Computed values

formula	space group	system	method	remark	result
ZrNi4Zn	No. 216	scandium on the zirconium site (Sc_{Zr}), 1 in 4	SevenNet-l3i5 (machine-learned potential)	-	substitution energy -0.17 eV
yttrium fluoride (10-10)	No. 164	6.8 Å film	PBE	-	ionization potential (IP) 8.68 eV
Al5InN6	No. 12	-	LDA	doubtful: it includes the strain energy of another functional's geometry	E_form -1.25 eV atom⁻¹
Mo6InAs	No. 200	gallium on the indium site (Ga_{In}), 1 in 4	PBEsol	-	substitution energy -1.52 eV